First-principles data

## a bilayer of boron phosphide on WSSe (S-W-Se from the bottom) in AbA Ac stacking, sites lettered from the bottom, anions in capitals, strained to a common lattice
LDA results
remark: not checked against measurements
total energy relative to AbA Ba stacking: 26.23 meV per unit cell
perpendicular distance between facing atomic planes of neighbouring layers: 3.752 Å
ΔV (top vacuum − bottom vacuum): 751.6 mV